{"formula": "a Si dangling bond (backed by two C and one N) near the interface of nitrided SiO2 on 4H-SiC(11-20)", "case": "0.7 Å into the 4H-SiC from interface 1", "xc": "HSE06", "remark": "one site in one model; this method failed its lab check", "transition level above valence band of 4H-SiC (+1/0) [eV]": 1.39, "transition level below conduction band of 4H-SiC (+1/0) [eV]": 1.74, "transition level above valence band of amorphous SiO2 (+1/0) [eV]": 3.92, "transition level below conduction band of amorphous SiO2 (+1/0) [eV]": 3.55, "transition level above valence band of 4H-SiC (0/-1) [eV]": 2.76, "transition level below conduction band of 4H-SiC (0/-1) [eV]": 0.37}